Calculated properties

B3 AlSb, Si<sub>Al</sub>, charge -1, Si relaxed off the site, like an interstitial beside a vacancy | r²SCAN | distance r(Si–Sb) to the 3 nearest Sb atoms adjacent to Si or to its site before relaxation 2.64 Å | longitudinal force constant between Si and each of the 3 nearest Sb atoms neighboring it or its starting site 5.2 eV/Å² | closest Si···Al contact distance among Al atoms adjacent to Si or to its site before relaxation 3.12 Å | longitudinal spring constant between silicon and its nearest aluminum atom among the neighbors of its relaxed and initial positions 0.3 eV/Å² | d(Si–Al) for the 2nd–3rd closest Al neighboring Si or its starting site 3.14 Å | Si–Al bond-stretching force constant k (2nd–3rd closest Al among the neighbours of Si and of its original site) 0.3 eV/Å²